{"compound": "Cs7Fe4F15", "space_group": "P21/c, no. 14", "system": "substitutional Al impurity at the Fe site (Al(Fe)) (site 1 of 2), 1 of 8 replaced", "method": "HSE", "calculated highest occupied to lowest unoccupied eigenvalue gap [eV]": 0.512, "net spin magnetization integrated over the cell [μB]": 27, "highest spin magnetic moment among all atomic sites [μB]": 3.618}